FeIr2 intermetallic (P-3m1) / HSE06 (remark: doubtful: it includes the strain energy of another functional's geometry) / formation energy: -0.09 eV per atom
Mg2B (P-3m1) / HSE06 (remark: doubtful: it includes the strain energy of another functional's geometry) / formation energy: -0.05 eV per atom
MgNbPt2 intermetallic (P4/mmm) / WC (remark: doubtful: it includes the strain energy of another functional's geometry) / formation energy: -0.76 eV per atom
Mo2Ru3Co2 intermetallic (P3m1) / BLYP (remark: doubtful: it includes the strain energy of another functional's geometry) / formation energy: 0.19 eV per atom
ScCuGa intermetallic (Pnma) / TM (remark: doubtful: it includes the strain energy of another functional's geometry) / formation energy: -0.54 eV per atom
Pd2Ag7 (P-62m) / vdW-DF3-opt1 (remark: doubtful: it includes the strain energy of another functional's geometry) / formation energy: 0.00 eV per atom
CsZnInCl6 (cesium zinc indium chloride) (P312) / LDA (remark: doubtful: it includes the strain energy of another functional's geometry) / formation energy: -1.51 eV per atom
Zr3Pt2NiGe3 (Imm2) / r2SCAN / formation energy: -1.02 eV per atom
MoS3SeTa (Pmc21), two-dimensional (2D) nanosheet, 1 layer / MS0 (remark: doubtful: it includes the strain energy of another functional's geometry) / formation energy: -0.87 eV per atom
S5SeSn2Zr (Cm), two-dimensional (2D) nanosheet, 1 layer / LDA (remark: doubtful: it includes the strain energy of another functional's geometry) / formation energy: -0.77 eV per atom
PSe3Sn4 (I4/mmm) / PET-MAD-S 1.6 (machine-learned potential) / formation energy: -0.29 eV per atom
AgAuLa4Ni8Sb6 (I-42m) / MACE-MPA-0 (machine-learned potential) / formation energy: -0.64 eV per atom
Ca2NiCuSn4 (Amm2) / PET-OMat-S (machine-learned potential) / formation energy: -0.41 eV per atom
CsGaBr4 (Pnma) / HSE06 / formation energy: -1.45 eV per atom
VRu2Zn intermetallic (Fm-3m) / SOGGA (remark: doubtful: it includes the strain energy of another functional's geometry) / formation energy: -0.18 eV per atom
Ba3SrAg intermetallic (Pm-3m) / TM (remark: doubtful: it includes the strain energy of another functional's geometry) / formation energy: 0.02 eV per atom